Simulation summary

According to rev-vdW-DF2, Si₂H₆ adsorbed on Si-terminated MnP-structured RhSi(011) (b < a < c) precovered with 12.6 Si nm⁻² (in-plane cell area 1.58 nm²) (remark: the search may have missed a lower arrangement of the layer) has an adsorbate Si–H bond length of 1.50 angstrom and a Si–Si bond length in the adsorbate of 2.35 angstrom.